## MgZrPtAg (space group No. 216), (110) face, 9.3 Å slab
mBEEF results
remark: doubtful: it includes the strain energy of another functional's geometry
E_surf: 1.30 J m-2

## ZrCoC (space group No. 189), (101̄0) face, 20.6 Å slab
hybrid DFT (HSE06) results
remark: doubtful: it includes the strain energy of another functional's geometry
E_surf: 2.27 J m-2